Crystal  Space group  Case  Method  Remark  ΔE_sub [eV]
PbSiC2  P3m1  Al substituting for Si (site 3 of 3), 1 in 12  r2SCAN+D3(BJ)  doubtful: it includes the strain energy of another functional's geometry  -0.16
SnSi3O8  No. 47  silver at the silicon position (Ag_Si) (site 1 of 3), 1 out of 9  DFT-PBEsol  -  10.31
Sn3S4Se2  P-3m1  Nb substituting for Sn (next to 6 S), 1 in 12  PET-OMAD-S+D3(BJ) (machine-learned potential)  -  -1.15
Sc3In2N5  C2/m  Sn substituting for Sc (site 1 of 2), 1 in 9  DFT-PBE  -  5.45
ZnCuO2  No. 156  nitrogen at the oxygen position (N_O) (site 2 of 6), 1 out of 18  SevenNet-l3i5 (machine-learned potential)  -  3.67
Al4P3As  R3m  Ga substituting for Al (site 3 of 4), 1 in 16  DFT-PBE  -  0.44
scotlandite (lead sulphite)  -  thallium at the lead position (Tl_Pb), 1 out of 6  MACE-MPA-0 (machine-learned potential)  -  0.97
GaIn7TeSe7  No. 156  antimony at the selenium position (Sb_Se) (site 4 of 7), 1 out of 28  PBE+D3(BJ)  -  1.92
ZrHfSi2O8  No. 119  boron at the silicon position (B_Si) (site 1 of 2), 1 out of 6  SevenNet-0 (machine-learned potential)  -  3.47
Ni4MgS8  No. 166  tin at the nickel position (Sn_Ni) (site 2 of 2), 1 out of 8  SevenNet-l3i5 (machine-learned potential)  -  0.00
w-BN  P63mc  C substituting for N, 1 in 18  r2SCAN+D4  doubtful: it includes the strain energy of another functional's geometry  4.76
Cd4S2SeTe  No. 156  gallium at the cadmium position (Ga_Cd) (next to 1 S and 3 Se), 1 out of 16  DFT-PBEsol  -  0.62
Ga2Al2As3Bi  Pm  P substituting for As (site 2 of 3), 1 in 12  PBEsol+D3  doubtful: it includes the strain energy of another functional's geometry  -0.09
VZrS4  No. 187  arsenic at the sulfur position (As_S) (next to 3 Zr), biaxial ε∥ = +1% on (0001), doping level 1/16  DFT-r2SCAN  doubtful: it includes the strain energy of another functional's geometry  2.84
BVS4  No. 82  molybdenum at the vanadium position (Mo_V), 1 out of 5  DFT-PBEsol  -  0.89
Al3Ga2As4Sb  No. 160  silicon at the aluminum position (Si_Al) (site 1 of 3), 1 out of 12  PBE+D3(BJ)  doubtful: it includes the strain energy of another functional's geometry  1.67